Calculated properties

According to r2SCAN+U, Mn2ZrGe4O12 (P4/nbm) has an isochoric specific heat at 298 K of 0.506 J/(g K).
At the r2SCAN and r2SCAN+rVV10 level, BaSe (Pm-3m) shows an electronic permittivity of 6.16, an ionic permittivity of 17.6, a refractive index of 2.48, a birefringence of 0.000, a reflectance below the gap of 0.181 and an electronic polarisability of 9.32 Å³ per formula unit. Experimentally, BaSe (B1, Fm-3m) has a refractive index of 2.268 (at 589 nm). Experimentally, BaSe (rock-salt, Fm-3m) has an electronic permittivity of 4.97.
According to r2SCAN + spin-orbit coupling, hole carriers in Cs2Se3 (Cmc21) (remark: The undoped crystal's own electrons and holes change the coefficient by 10 μV/K or more up to 10¹⁹ per cm³ at 900 K, and the second set's often at heavier doping and lower temperature too. Those values, of which some even have their sign reversed, hang on the gap, and on giving electrons and holes the same relaxation time. r2SCAN usually makes a gap too narrow. HSE06 gives these bands a gap of 1.63 eV) has a Seebeck coefficient at 600 K (doping 1e+18 per cm³) of 741 μV/K, a Seebeck coefficient at 600 K (doping 1e+19 per cm³) of 545 μV/K, a Seebeck coefficient at 600 K (doping 1e+20 per cm³) of 347 μV/K and a Seebeck coefficient at 600 K (doping 1e+21 per cm³) of 153 μV/K.
According to HSE06, Bi2ScInO6 (R3) has an electronic permittivity of 5.04, a refractive index of 2.25, a birefringence of 0.062, a reflectance below the gap of 0.147 and an electronic polarisability of 19.4 Å³ per formula unit.
At the r2SCAN+rVV10 and r2SCAN level, CuAu-type InGaAs2 shows a mean longitudinal polar phonon of 31 meV.
According to HSE06 + spin-orbit coupling, hole carriers in Li2SnTeO6 (Pnn2) has a highest power factor over relaxation time (300 K) of 9.4 ×10¹⁰ W/(m K² s), a highest power factor over relaxation time (600 K) of 19 ×10¹⁰ W/(m K² s) and a highest power factor over relaxation time (900 K) of 21 ×10¹⁰ W/(m K² s).
At the r²SCAN level, AgInSnS4 (Imma) shows a rms displacement at 298 K (Sn, a) of 0.090 Å, a rms displacement at 298 K (Sn, b) of 0.108 Å, a rms displacement at 298 K (Sn, c) of 0.096 Å, a rms displacement at 298 K (S, a) of 0.096 Å, a rms displacement at 298 K (S, b) of 0.101 Å and a rms displacement at 298 K (S, c) of 0.098 Å.
At the r2SCAN + spin-orbit coupling level, IrSbS4 (C2/m) (remark: The undoped crystal's own electrons and holes change the coefficient by 10 μV/K or more up to 10¹⁸ per cm³ at 900 K, and the second set's often at heavier doping and lower temperature too. Those values hang on the gap, and on giving electrons and holes the same relaxation time. r2SCAN usually makes a gap too narrow. HSE06 gives these bands a gap of 1.78 eV) shows a undoped Seebeck coefficient (600 K) of -15 μV/K and a undoped Seebeck coefficient (900 K) of 50 μV/K.
At the r2SCAN and HSE06 level, AgMgF4 (P21/c) shows a highest polar longitudinal frequency of 608 cm-1.
According to r²SCAN, NiScON (P4/mmm) has a nearest neighbours (Ni–N) of 2.12 Å and a nearest neighbours (Sc–O) of 2.12 Å.
According to r²SCAN, the titanium 2p core state in Ti3SiN4 (Pm-3m) (reference: titanium, in space group 194) has a binding energy from the Fermi level of 454.67 eV, a binding energy shift of 0.87 eV, an initial state part of the shift of 1.07 eV and a screening part of the shift of -0.20 eV.
According to r²SCAN, RhAsTe (P213) (remark: signs depend on the cell's orientation) has a piezoelectric stress coefficient (e14) of 0.17 C/m².
According to r²SCAN, Pr3WO6(BO3) (P63) (remark: signs depend on the cell's orientation) has a Pockels coefficient (r33) of 2.35 pm/V, a Pockels coefficient (r13) of -0.17 pm/V, a Pockels coefficient (r41) of -0.13 pm/V and a Pockels coefficient (r51) of -0.02 pm/V.
According to r²SCAN, KCu4S3 (P4/mmm) has a plasma energy (a) of 2.6 eV and a plasma energy (c) of 1.1 eV.
According to HSE06 + spin-orbit coupling, MgCd4Se5 (R3m) has a undoped Seebeck coefficient (900 K) of -735 μV/K.
According to r2SCAN + spin-orbit coupling, electrons as charge carriers in Ba4ZrO6 (R-3c) (remark: The electrons are so heavy that they may hop rather than move in bands, which the calculation assumes) has a Seebeck coefficient at 600 K (doping 1e+18 per cm³) of -792 μV/K, a Seebeck coefficient at 600 K (doping 1e+19 per cm³) of -594 μV/K, a Seebeck coefficient at 600 K (doping 1e+20 per cm³) of -395 μV/K and a Seebeck coefficient at 600 K (doping 1e+21 per cm³) of -192 μV/K.